transition-state theory on optB88-vdW//r2SCAN+rVV10 run on clean, unfunctionalized surface of amorphous HfO₂, reaction MoO2Cl2 → MoO2Cl* + Cl* at a full inhibitor layer of aniline (bound by aniline → C6H6N* + H*; 1.7 per nm²), less one molecule per cell,, 1.19 nm² slab cell, gas phase at 10 Pa (remark: not checked against measurements; an upper limit; one patch of a glass that a learned potential made; the reference layer relaxed to a lower form; with estimated vibrations) finished: log₁₀ of the net reaction rate per surface site (s⁻¹) at 250 °C, side reactions ignored = 4.2, log₁₀ of the net reaction rate per surface site (s⁻¹) at 400 °C, side reactions ignored = 4.1, log₁₀ of the net reaction rate per surface site (s⁻¹) at 550 °C, side reactions ignored = 2.4